First-principles data

| compound | symmetry | system | method | calculated energy band gap [eV] |
|---|---|---|---|---|
| orthorhombic Ta2VNbO10 | Amm2 | at 20 GPa | PBE0 | 4.02 |